Computed values

Task: estimate the HSE06 on r2SCAN geometries result for an O atom (bonded to 4 In at 2.10 to 2.39 Å) in amorphous ternary oxide containing indium and zinc in a mole ratio of 5 to 1 (melt-quench model no. 3, without defects) (remark: such values missed their lab check; a learned potential made the glass; the sign means little, as η is near 1).
Answer: ¹⁷O QCC (C_Q) -1.52 MHz

Q: What does HSE06 on r2SCAN geometries give for an O atom (bonded to 2 Ga and 1 Zn at 1.84 to 2.00 Å) in amorphous ternary oxide containing gallium and zinc in a mole ratio of 1 to 2 (melt-quench model no. 3, without defects) (remark: such values missed their lab check; a learned potential made the glass)?
A: The ¹⁷O QCC (C_Q) is 5.79 MHz.

Q: What does r2SCAN give for an O atom (bonded to 2 In and 2 Ga; 3.88 Å from the defect) at an O vacancy holding one H (charge +1; as H on metal; the missing O was bonded to 3 In and 1 Ga; nearest metals Ga at 1.9 Å, In at 2.1 Å, In at 2.3 Å, In at 2.7 Å and In at 3.6 Å) in amorphous In-Ga oxide (In:Ga = 1:2) (remark: such values missed their lab check; a learned potential made the glass; the sign means little, as η is near 1)?
A: The ¹⁷O QCC (C_Q) is 2.92 MHz and the η (EFG) is 0.96.

Q: What does LAK on r2SCAN geometries give for an O atom (bonded to 3 Ga; 3.48 Å from the defect) (the higher in coupling of 2 such) at an O vacancy (charge +2; the missing O was bonded to 3 Ga; nearest metals Ga at 2.2 Å, Ga at 2.6 Å, Ga at 2.9 Å, Ga at 3.1 Å and Ga at 3.1 Å) in amorphous ternary oxide containing indium and gallium in a mole ratio of 1 to 5 (remark: such values missed their lab check; a learned potential made the glass)?
A: The ¹⁷O QCC (C_Q) is 6.07 MHz.

Q: What does LAK on r2SCAN geometries give for an O atom (bonded to 3 In and 1 Ga; 2.48 Å from the defect) at interstitial H (charge -1; as H on metal; nearest metals Ga at 1.7 Å, In at 2.2 Å, Ga at 2.8 Å, Zn at 2.9 Å and In at 3.0 Å) in amorphous phase of In-Ga-Zn-O with 2:3:1 cation stoichiometry (remark: such values missed their lab check; a learned potential made the glass; usually not the lowest form at this charge; includes a lasting rearrangement of the glass; the sign means little, as η is near 1)?
A: The ¹⁷O QCC (C_Q) is -2.04 MHz.

Q: What does r2SCAN give for an O atom (bonded to 3 In and 1 Zn at 2.06 to 2.24 Å) in amorphous phase of In-Ga-Zn-O with 4:1:1 cation stoichiometry (melt-quench model no. 7, without defects) (remark: such values missed their lab check; a learned potential made the glass)?
A: The ¹⁷O QCC (C_Q) is -2.89 MHz and the η (EFG) is 0.42.

Q: What does r2SCAN give for an O atom (bonded to 1 In and 2 Ga at 1.85 to 2.19 Å) in amorphous phase of In-Ga-Zn-O with 1:4:1 cation stoichiometry (melt-quench model no. 6, without defects) (remark: such values missed their lab check; a learned potential made the glass)?
A: The ¹⁷O QCC (C_Q) is 5.03 MHz and the η (EFG) is 0.50.

Task: estimate the r2SCAN result for an O atom (bonded to 3 In and 1 Zn; 3.95 Å from the defect) at interstitial H (charge +1; as a hydroxyl; nearest metals Zn at 2.5 Å, Zn at 2.5 Å, Zn at 2.7 Å, Zn at 2.7 Å and In at 2.8 Å) in amorphous ternary oxide containing indium and zinc in a mole ratio of 1 to 2 (remark: such values missed their lab check; a learned potential made the glass; the sign means little, as η is near 1).
Answer: ¹⁷O QCC (C_Q) 2.35 MHz and η (EFG) 0.92